{"formula": "TiN", "sg": "Fm-3m", "case": "C migration by the interstitial mechanism, at rest C takes a site of N and pushes that atom out, at the highest saddle for diffusion in three dimensions, C next to 2 N", "xc": "r2SCAN meta-GGA", "lower vibrational energy ħω of C perpendicular to the migration path (host atoms fixed) [meV]": 97, "ħω of C (stiffer of two modes perpendicular to the path, fixed host) [meV]": 101}